Hf2 N2 O1 (P2/c, No. 13) by r²SCAN -> E_above_hull 96 meV atom⁻¹, cohesive energy per atom 7.40 eV per atom, calculated density 10.66 g cm⁻³, formation energy with SOC -2.370 eV per atom
Ir1 Pd1 Sb1 (P2_1/m, No. 11) by r²SCAN -> absolute value of the nuclear quadrupole coupling constant of antimony 196 MHz, Sb NQR frequency ν_NQR (highest line) 58.6 MHz